Calculated properties

| compound | symmetry | case | method | remark | result |
|---|---|---|---|---|---|
| rutile TiO<sub>2</sub> | P4<sub>2</sub>/mnm, no. 136 | vanadium-for-titanium substitution | DD-RSH-CAM | - | r<sub>min</sub>(V–O), charge state q = -3 2.00 Å; off-centre displacement of the V atom at charge -3 0.00 Å |
| aqueous cleavage of the Si-O bond of Si(CH3)2(OSi(CH3)3)-OSi(CH3)3 by acid hydrolysis with H3O⁺ | - | explicit solvation by 3 further H2O, 1 mol dm⁻³ etchant, associative mechanism as an alternative to the lowest route found | ωB97M-V/C-PCM//B3LYP-D4 | this method missed its lab check; probably too high, as the hydronium must stay beside the bond | largest free energy barrier at 25 °C measured from the reactants or any preceding minimum 97.9 kJ/mol |
| beta-SiC | - | point defect W<sub>Si</sub>, defect charge of +2 | HSE06 | from a small supercell, whose images affect the defect strongly | W-C bond length (4 nearest C atoms) 1.95 Å; radial force constant k<sub>r</sub> between W and each of its 4 nearest C neighbours 20.3 eV/Å² |
| low-density amorphous InGaZnO<sub>4</sub> (5.24 g/cm³) | - | O atom (bonded to 1 In, 1 Ga and 1 Zn; 3.16 Å from the defect) at an O vacancy holding two H (charge 0; as two H on metals; the missing O was bonded to 2 In and 2 Zn; nearest metals In at 1.9 Å, In at 2.2 Å, Zn at 2.3 Å, Zn at 2.3 Å and Ga at 3.4 Å) | r2SCAN | such values missed their lab check; a learned potential made the glass | oxygen-17 quadrupolar coupling C_Q 4.72 MHz; electric-field-gradient (EFG) asymmetry η 0.62 |
| gaseous RuHF2⁺ | - | triplet, cation of: difluorohydridoruthenium | B2GP-PLYP-D3(BJ)//ωB97X-D3(BJ) | the singlet is spin-contaminated, so the true gap is probably about twice this | singlet energy relative to the triplet (without ZPE) 0.35 eV |
| gaseous PCl2 | - | name: phosphorus dichloride | ωB97M-V//ωB97X-D3(BJ) | not checked against measurements | vertical ionisation energy (VIE) 8.68 eV; ionization energy (adiabatic) 8.50 eV; EA_vert 1.36 eV; electron affinity E(optimized neutral) − E(optimized anion) 1.62 eV; anion vertical detachment energy 1.81 eV |
| CuAl2 | I4/mcm | Co on Cu's site | r2SCAN | - | Bader charge on Co -3.44 e; Co magnetic moment 0.0 μ_B; defect relaxation volume -3.4 Å3; nearest Co–Cu separation 2.44 Å; nearest Co–Al separation 2.47 Å |
| a-SiC:H with 42 at.% H (modeled as Si<sub>40</sub>C<sub>44</sub>H<sub>60</sub>) | - | one triplet O2 molecule, transition-state geometry, bottleneck of one supercell, Si9C9 ring, centered 1.55 Å from the nearest atom of the pristine host, shortest guest–host distance 1.79 Å for O···H | r2SCAN+rVV10 | the glass is a bond-switching model; the search can miss sites where the gas takes an electron or reacts | rigid-host harmonic ω<sub>max</sub> of the guest 1490 cm⁻¹; 2nd highest harmonic vibrational wavenumber of the guest in the rigid glass 340 cm⁻¹; 3rd highest harmonic frequency from the guest-only partial Hessian 220 cm⁻¹; 4th highest harmonic frequency from the guest-only partial Hessian 180 cm⁻¹; 5th highest harmonic frequency from the guest-only partial Hessian 130 cm⁻¹ |
| In_3 cluster on TiN(111) with O at 100% of the next-layer N sites | - | most stable three-dimensional or standing geometry | r2SCAN+rVV10 | an idealized termination | minimum intra-cluster In-In bond length 3.10 Å; shortest bond length to surface O 2.19 Å; Q<sub>Bader</sub> of the cluster 2.14 e; cluster-projected net spin moment, Hirshfeld scheme 0.0 μ_B; cluster adhesion energy referenced to the unrelaxed gas-phase cluster in its supported shape (positive means bound) 3.47 eV |
| bare monoclinic ZrO2(-111) | - | reaction Zr* + 4 Hacac(g) → Zr vacancy holding 4 H + Zr(acac)4(g) at a top Zr atom (originally bonded to 6 O), 1.33 nm² cell | ωB97M-V//r2SCAN+rVV10 | r2SCAN+rVV10 missed its lab check on which materials etch | overall reaction energy, normalised to the number of atoms removed -2.54 eV |
| zincblende InP | F-43m, no. 216 | point defect V<sub>P</sub>, charge +2, spin 1/2, about C3v symmetry, nucleus: In with 4 P at 2.55 to 2.59 Å, 3.98 Å from the atom with the most spin, mean of 6 alike | HSE06 | this charge is never the stable one; the isotropic part lacks core polarization | smallest-magnitude principal value of the ¹¹⁵In hyperfine tensor 29.8 MHz; intermediate-magnitude principal value of the ¹¹⁵In hyperfine tensor 30.4 MHz; ¹¹⁵In hyperfine A-tensor eigenvalue with the largest absolute value 36.3 MHz |
| diamond cubic Si | Fd-3m, no. 227 | O<sub>i</sub>–N<sub>Si</sub> pair, charge -1, C1 symmetry, local vibrational mode: the 4th highest of 4 | r2SCAN | - | kinetic energy distribution (KED) fraction for one silicon atom 1.64 Å from the defect's oxygen 0.41; kinetic energy distribution (KED) fraction for one silicon atom 1.62 Å from the defect's oxygen 0.40; KE(defect O)/KE(mode) 0.10; KE(defect N)/KE(mode) 0.04; kinetic energy distribution (KED) fraction for one silicon atom 1.80 Å from the defect's nitrogen 0.03 |
| wurtzite AlN doped with Mg on 6.25% of cation sites and charge-compensated by vacancies on 2.08% of the N sites | - | zero pressure, one Al<sub>45</sub>Mg<sub>3</sub>N<sub>47</sub> SQS | LDA | the same calculation in r2SCAN+rVV10 missed its lab check | k<sub>t</sub>^2 9.9 % |
| V_O + N near the interface of a-Al<sub>2</sub>O<sub>3</sub> on a-InGaZn<sub>4</sub>O<sub>7</sub> | - | at a depth of 1.0 Å in amorphous InGaZn<sub>4</sub>O<sub>7</sub> from interface 1 | HISS | one site in one model; includes a wider rearrangement of the stack; the same calculation in HSE06 missed its lab check | +3/+2 trap level above the valence band edge of amorphous InGaZn<sub>4</sub>O<sub>7</sub> 1.34 eV; +2/0 trap level above the valence band edge of amorphous InGaZn<sub>4</sub>O<sub>7</sub> 1.85 eV; +2/-1 trap level above the valence band edge of amorphous InGaZn<sub>4</sub>O<sub>7</sub> 1.83 eV |
| wurtzite GaN | P63mc | B on Ga's site next to interstitial N, charge +2, spin 1/2, about Cs symmetry, nucleus: Ga with 4 N at 1.93 to 1.95 Å, 4.98 Å from the atom with the most spin | HSE06 | - | e²qQ/h for ⁶⁹Ga -4.72 MHz; EFG asymmetry (V<sub>xx</sub> − V<sub>yy</sub>)/V<sub>zz</sub> 0.67; integrated spin magnetization in the atom's Voronoi volume 0.001 electrons; l = 1 component of the spin population in the atom's PAW sphere 0.001 electrons |
| bare AlN(10-10) surface | - | F atom (bonded to S; one of 5 alike) of intact adsorbed SF6, adsorbed at a surface density of 1.08 × 10¹⁴ per cm² | r2SCAN+rVV10 | at best metastable, as a reacted form is lower | r(F-S) 1.57 Å; height h above the top non-H atom of the adsorbate-free slab 2.4 Å |
| hydrogenated amorphous carbon (a-C:H, 36 at.% H, C<sub>96</sub>H<sub>54</sub> cell) | - | reaction C=C + H2O → C(OH)-CH of one molecule with one C=C bond, at one 1.34 Å bond picked for a low transition state, with the attacked C bonded to 3 C, and the double bond's other C to 1 H and 2 C at angles of 116° and 128° to the bond, at the transition state | r2SCAN+rVV10 | the glass is a bond-switching model | imaginary frequency (rest of the glass fixed) 1236 cm⁻¹; distance from the attacked C to the double bond's other C 1.43 Å; d(C–O) between the attacked atom and the O from the molecule 2.31 Å; distance between the attacking molecule's oxygen and the transferring hydrogen 1.45 Å; distance from the double bond's other C to the transferred H 1.22 Å |
| Sb-doped monoclinic ZrO<sub>2</sub> (P21/c) with Sb on 6.25% of cation sites and charge-compensating vacancies on 1.56% of O sites | - | zero pressure, one Zr<sub>30</sub>Sb<sub>2</sub>O<sub>63</sub> SQS | r2SCAN+rVV10 | - | monoclinic angle β 98.9 °; V per cation 35.34 Å3 |
| Ga<sub>4</sub>Ni<sub>4</sub>Ca<sub>3</sub> | I-43m, no. 217 | r2SCAN lattice parameters and atomic positions | HSE06 + Boltzmann transport with a constant relaxation time | the same calculation in r2SCAN missed its lab check on Hall coefficients for a constant mean free path | initial slope dρ_H/dB of the ordinary Hall resistivity at 295 K (negative if electron-like) -1.67 ×10⁻¹⁰ m³/C |
| Si(OEt)4 adsorbed on dried amorphous SiO2, with strained, exposed Si and 1.4 free OH per nm² | - | coverage 0.69 per nm², reacted: split into SiC6H15O3 (on O) and C2H5O (on Si), 1 Si-O bond opened | HSE06-D3//r2SCAN+rVV10 | the same calculation in r2SCAN+rVV10 missed its lab check; one small patch, and a learned potential made the glass; the surface is metastable, as it has a lower form; other products may be lower | E<sub>ads</sub> for reactive adsorption from the gas phase (negative if exothermic) -2.36 eV |
| product complex of the gas-phase protolysis Hf(N(CH3)2)4 + HCl → Hf(N(CH3)2)3Cl + HN(CH3)2 | - | singlet state | ωB97X-D3(BJ) | - | Hf-N internuclear distance for the bond broken in going from reactants to products 2.50 Å; MBO(Hf–N) for the bond broken during the reaction 0.29; H-Cl internuclear distance for the bond broken in going from reactants to products 3.01 Å; MBO(H–Cl) for the bond broken during the reaction 0.00; r(Hf–Cl) for the bond made in the reaction 2.44 Å; Mayer bond order of the Hf–Cl bond formed in the reaction 0.94 |
| gas-phase dissociative ionization e⁻ + BMe3(OH2) → BMe2(OH2)⁺ + CH3 + 2 e⁻ | - | - | r2SCAN-D4//ωB97X-D3(BJ) | not checked against measurements | thermodynamic threshold energy at 0 K 8.65 eV |
| the gas-phase dissociation Fe(CO)4(SMe2) → Fe(CO)3(SMe2) + CO | - | - | ωB97M-V//ωB97X-D3(BJ) | not checked against measurements; the double hybrid and the other functionals disagree; a ground state's spin is unsure | bond dissociation energy at 0 K 1.12 eV |
| amorphous multicomponent oxide with In, Ga and Zn cations in a mole ratio of 1:3:2 | - | O atom (bonded to 1 In and 2 Ga; 3.98 Å from the defect) at an O vacancy (charge +2; the missing O was bonded to 2 In, 1 Ga and 1 Zn; nearest metals In at 2.1 Å, Ga at 2.2 Å, Zn at 2.5 Å, Zn at 3.6 Å and In at 3.6 Å) | r2SCAN | such values missed their lab check; a learned potential made the glass | oxygen-17 quadrupolar coupling C_Q 4.19 MHz; electric-field-gradient (EFG) asymmetry η 0.30 |
| pair of neutral Mg and As atoms in vacuum | - | positive sign corresponds to δ+ on As, lowest electronic state obtained | scalar-relativistic r2SCAN | - | μ(R = 0.2 Å) -0.32 D; μ(R = 0.25 Å) -0.71 D; μ(R = 0.3 Å) -0.15 D; μ(R = 0.35 Å) 0.48 D; μ(R = 0.4 Å) 0.66 D; μ(R = 0.45 Å) 0.83 D |
| LaAl<sub>2</sub> | Fd-3m, no. 227 | exactly stoichiometric | PBEsol + transition-state theory with r2SCAN vibrations | the same calculation in r2SCAN missed its lab check on diffusion in compounds; a lower path may exist | activation energy for net-transport (not tracer) diffusion of Al at 300 °C 2.34 eV; log10 D_Al (cm²/s) at 100 °C, net transport, not tracer -33.0; log10 D_Al (cm²/s) at 300 °C, net transport, not tracer -22.0; log10 D_Al (cm²/s) at 400 °C, net transport, not tracer -18.9 |
| the aqueous oxidation of the Si-C bond of SiF3-CH3 (a cluster model of a low-k organosilicate) by H2O2 with F⁻ | - | 3 further explicit waters, etchant at 1 mol/L, its parts already together, multistep oxidation | DLPNO-CCSD(T)/CBS//B3LYP-D4 plus ωB97M-V/SMD solvation | this method missed its lab check; the change with temperature is unreliable | base-10 logarithm of the per-bond Eyring rate in s⁻¹ at 80 °C and a pre-associated etchant concentration of 1 mol L⁻¹ -8.5 |
| Ir | Fm-3m | Ti-Ti pair (Ti on Ir's site), 108-site supercell, 4.73 Å apart, on lattice sites 4.72 Å apart, sharing 2 host neighbours | RPBE on rescaled r2SCAN geometries | the same calculation in r2SCAN missed its lab check on indium's pairs in Cu and Ag; the interaction reaches far, so further shells and periodic images may matter | pair binding energy (positive when binding is favorable) -0.098 eV |
| the reaction MoI2* + H* → MoI* + HI* on Si-terminated Mo3Si(110) | - | - | harmonic transition-state theory on RPBE//rev-vdW-DF2 | probably too high; only an estimate, as no saddle converged | log10 of the forward rate constant in site⁻¹ s⁻¹ at 200 °C and unit coverages 0.2; log10 of the forward rate constant in site⁻¹ s⁻¹ at 300 °C and unit coverages 2.8; log10 of the forward rate constant in site⁻¹ s⁻¹ at 400 °C and unit coverages 4.7; log10 of the reverse rate constant in s⁻¹ at 300 °C, per site at unit coverages 11.3 |
| gaseous PCl2(OiPr) | - | name: dichloro(isopropoxy)phosphine | binary-encounter-Bethe (BEB) theory on Hartree-Fock orbitals with an ωB97M-V threshold | not checked against measurements | total electron-impact ionization cross section Q<sub>ion</sub>(100 eV) 17.3 Å²; total electron-impact ionization cross section Q<sub>ion</sub>(200 eV) 13.7 Å²; total electron-impact ionization cross section Q<sub>ion</sub>(500 eV) 8.06 Å²; total electron-impact ionization cross section Q<sub>ion</sub>(1000 eV) 4.88 Å² |
| perovskite-type CaTiO<sub>3</sub> with 2 Y and 1 vacancy, both on the Ca sublattice, per 8 formula units | - | lowest-energy config. found, stress = 0, SG Pm, pseudocubic a ≤ b ≤ c, single domain, 0 K, const. strain | LDA | the same calculation in r2SCAN+rVV10 missed its lab check; the perovskite cell's tilts and polarity may come from its cation order; the cell is polar, so this may be a frozen ferroelectric's response; r2SCAN+rVV10 overestimates undoped CaTiO3's permittivity | differential permittivity along a averaged over fields from −1 to +1 MV/cm 92.4; a-axis polarisation induced by a field of 1 MV/cm 8.09 μC/cm2; stored energy density at 1 MV/cm along a 3.81 J/cm³ |
| the aqueous cleavage of the Ge-Cl bond of Ge(OH)3-Cl by H3PO4 | - | 3 further explicit waters, etchant at 1 mol/L, associative path | LC-ωPBE-D3(BJ)/SMD//B3LYP-D4 | this method missed its lab check | largest free energy barrier at 25 °C measured from the reactants or any preceding minimum 29.1 kJ/mol; log10 of the per-bond transition state theory rate in s⁻¹ at 25 °C in 1 M etchant 7.7 |